First-principles data

With HSE06 ΔSCF on r2SCAN+rVV10 geometries, we obtain for a surface Si atom (bonded to H and 3 Si; 0.3 Å below the adsorbate-free surface's top heavy atom) beside reacted SiH3(NiPr2) (split into C6H16NSi (on Si) and H (on Si)) on bare Si(100), with buckled dimers (p(2×2)) (coverage 0.85 per nm²) (remark: its lab check passed, but had no case like this; other products may be lower) a binding energy Eb of the silicon 2p3/2 level with respect to the vacuum level of the surface without adsorbates (calibrated to one measured line) of 104.27 eV and a Si 2p3/2 CLS relative to the substrate component of -0.02 eV.